Crystal, Symmetry, Case, Method, Electron mobility (μ_e) of the cell's absorber [cm²/Vs], Hole mobility μ_p in the solar cell [cm²/Vs]
CdInAsS, "Pca21, No. 29", "light: sun, lifetime: 1, gap: HSE06, bands: semilocal", AMSET (on r2SCAN's bands), 1224.2, 43.6